DFT results

* layered hexagonal GaN co-doped with 4.17 cat% Be and 4.17 cat% Hf, held flat, zero external stress, random alloy modelled by one Ga44Be2Hf2N48 SQS: r2SCAN+rVV10 (remark: not checked against measurements) cell length a 3.298 angstrom, c-axis lattice constant 4.726 angstrom
* layered hexagonal (held flat) AlN with Be on 8.33% of the cation sites and Zr on 8.33% of the cation sites, stress-free, one quasi-random Al40Be4Zr4N48 cell: r2SCAN+rVV10 (remark: not checked against measurements) cell length a 3.301 angstrom, c-axis lattice constant 4.244 angstrom
* BeO in the flat-layer P6_3/mmc-type hexagonal structure (planarity imposed), 33.3% of cation sites occupied by Zn, zero external stress, random alloy modelled by one Be32Zn16O48 SQS: r2SCAN (remark: not checked against measurements) cell length a 2.890 angstrom, c-axis lattice constant 5.122 angstrom
* layered hexagonal GaN co-doped with 16.7 cat% Mg and 16.7 cat% Sn, held flat, zero external stress, random alloy modelled by one Ga32Mg8Sn8N48 SQS: r2SCAN (remark: not checked against measurements) cell length a 3.412 angstrom, c-axis lattice constant 4.683 angstrom